Computed values

At the Boltzmann equation in r2SCAN level, BaMgO$_6$Te$_2$ (space group #62) (temperature: 300) shows an average κ$_L$ (r2SCAN, 300 K) of 1.34 W/m-K, a minimum principal component of κ$_{ph}$(300 K) from the BTE at the r²SCAN level of 0.88 W/m-K, a max-to-min anisotropy ratio of the phonon thermal conductivity at 300 K from r²SCAN BTE calculations of 2.45, a r2SCAN BTE mode-averaged phonon linewidth normalized by frequency at 300 K of 4.20 % and a ratio of coherence conductivity κ$_c$ to total lattice thermal conductivity κ$_L$ at 300 K (BTE with the r2SCAN functional) of 26.00 %.

According to Boltzmann equation in r2SCAN, HgIrRu$_3$Sb$_9$Te$_3$ (space group #146) (temperature: 300) has an average κ$_L$ (r2SCAN, 300 K) of 5.54 W/m-K, a minimum principal component of κ$_{ph}$(300 K) from the BTE at the r²SCAN level of 5.46 W/m-K, a max-to-min anisotropy ratio of the phonon thermal conductivity at 300 K from r²SCAN BTE calculations of 1.04, a r2SCAN BTE mode-averaged phonon linewidth normalized by frequency at 300 K of 0.46 % and a ratio of coherence conductivity κ$_c$ to total lattice thermal conductivity κ$_L$ at 300 K (BTE with the r2SCAN functional) of 1.93 %.

According to Boltzmann equation in r2SCAN, K2ZnSn (space group Cmcm) (temperature: 300) has an average κ$_L$ (r2SCAN, 300 K) of 0.85 W/m-K, a minimum principal component of κ$_{ph}$(300 K) from the BTE at the r²SCAN level of 0.77 W/m-K, a max-to-min anisotropy ratio of the phonon thermal conductivity at 300 K from r²SCAN BTE calculations of 1.26, a r2SCAN BTE mode-averaged phonon linewidth normalized by frequency at 300 K of 3.70 % and a ratio of coherence conductivity κ$_c$ to total lattice thermal conductivity κ$_L$ at 300 K (BTE with the r2SCAN functional) of 12.00 %.

At the Boltzmann equation in r2SCAN level, BeCu$_2$GeSe$_4$ (space group #82) (temperature: 300) shows an average κ$_L$ (r2SCAN, 300 K) of 8 W/m-K, a minimum principal component of κ$_{ph}$(300 K) from the BTE at the r²SCAN level of 7.94 W/m-K, a max-to-min anisotropy ratio of the phonon thermal conductivity at 300 K from r²SCAN BTE calculations of 1.01, a r2SCAN BTE mode-averaged phonon linewidth normalized by frequency at 300 K of 1.57 % and a ratio of coherence conductivity κ$_c$ to total lattice thermal conductivity κ$_L$ at 300 K (BTE with the r2SCAN functional) of 1.40 %.

According to Boltzmann equation in r2SCAN, BeTe$_4$Zn$_3$ (space group #215) (temperature: 300) has an average κ$_L$ (r2SCAN, 300 K) of 15.4 W/m-K, a minimum principal component of κ$_{ph}$(300 K) from the BTE at the r²SCAN level of 15.35 W/m-K, a max-to-min anisotropy ratio of the phonon thermal conductivity at 300 K from r²SCAN BTE calculations of 1.00, a r2SCAN BTE mode-averaged phonon linewidth normalized by frequency at 300 K of 0.65 % and a ratio of coherence conductivity κ$_c$ to total lattice thermal conductivity κ$_L$ at 300 K (BTE with the r2SCAN functional) of 0.87 %.

According to Boltzmann equation in r2SCAN, Al$_2$O$_6$Se (space group #162) (temperature: 300) has an average κ$_L$ (r2SCAN, 300 K) of 35.2 W/m-K, a minimum principal component of κ$_{ph}$(300 K) from the BTE at the r²SCAN level of 31.25 W/m-K, a max-to-min anisotropy ratio of the phonon thermal conductivity at 300 K from r²SCAN BTE calculations of 1.38, a r2SCAN BTE mode-averaged phonon linewidth normalized by frequency at 300 K of 0.62 % and a ratio of coherence conductivity κ$_c$ to total lattice thermal conductivity κ$_L$ at 300 K (BTE with the r2SCAN functional) of 1.36 %.

According to Boltzmann equation in r2SCAN, CsAsTeO6 (space group P312) (temperature: 300) has an average κ$_L$ (r2SCAN, 300 K) of 6.22 W/m-K, a minimum principal component of κ$_{ph}$(300 K) from the BTE at the r²SCAN level of 1.21 W/m-K, a max-to-min anisotropy ratio of the phonon thermal conductivity at 300 K from r²SCAN BTE calculations of 7.21, a r2SCAN BTE mode-averaged phonon linewidth normalized by frequency at 300 K of 1.10 % and a ratio of coherence conductivity κ$_c$ to total lattice thermal conductivity κ$_L$ at 300 K (BTE with the r2SCAN functional) of 2.04 %.

According to Boltzmann equation in r2SCAN, LaO$_4$Sm$_3$Te$_2$ (space group #99) (temperature: 300) has an average κ$_L$ (r2SCAN, 300 K) of 5.4 W/m-K, a minimum principal component of κ$_{ph}$(300 K) from the BTE at the r²SCAN level of 1.95 W/m-K, a max-to-min anisotropy ratio of the phonon thermal conductivity at 300 K from r²SCAN BTE calculations of 3.64, a r2SCAN BTE mode-averaged phonon linewidth normalized by frequency at 300 K of 1.64 % and a ratio of coherence conductivity κ$_c$ to total lattice thermal conductivity κ$_L$ at 300 K (BTE with the r2SCAN functional) of 3.29 %.